Calculated properties

crystal & space group & theory & result \\
\hline
Sm-type lithium & - & r²SCAN & clean-limit London penetration depth (r2SCAN, with any spin-orbit correction) 34 nm; coherence length ξ of the defect-free superconductor from r2SCAN, with any correction for spin-orbit interaction 5306 nm; λ$_{ep}$⟨(ħω)²⟩ in r²SCAN, including any correction for spin–orbit coupling 230 meV²; Allen-Dynes logarithmic average frequency ω$_{ln}$ (r2SCAN, any SOC correction included) 20.6 meV; thermodynamic critical field μ₀H_c(T = 0 K) 1 mT \\
Hf$_{14}$Zr$_{2}$C$_{9}$ & P3m1 & r²SCAN & cell volume per atom 16 Å³ per atom \\
In$_{2}$SnS & I$\bar{4}$2d & HSE06 & calculated bandgap 0.2 eV \\
rock-salt LuTe & Fm-3m & PBEsol & density 9.54 g/cm³; energy above the lowest-energy combination of other phases 57 meV/atom; density of states at the Fermi level 0.55 per eV per atom \\